Crystal; Symmetry; Method; Remark; Result
Li₃S₂Se₂V; Cmm2; r2SCAN; -; "lattice parameter a 8.294 Å; lattice parameter b 8.793 Å; c-axis length 6.046 Å; density ρ 2.213 g/cm3; average nearest-neighbor distance ⟨dNN⟩ 2.292 Å; mean nearest-neighbour (NN) distance of lithium for a coordination number of 4 2.514 Å"
Au₂BaSe₄Si; I222; PBEsol; without LO-TO splitting; highest Γ-point phonon frequency 403 cm^-1
Ge₂SSe₂Te; P3m1; r²SCAN+rVV10; -; "density ρ 5.509 g/cm3; average nearest-neighbor distance ⟨dNN⟩ 2.566 Å; lattice parameter a 3.573 Å; c-axis length 12.62 Å; mean distance d_avg of the 6 nearest atoms from the Ge site 2.600 Å"
HfSi2C3; Pmm2; HLE17; -; mh* (harmonic average over directions) 1.075 m_e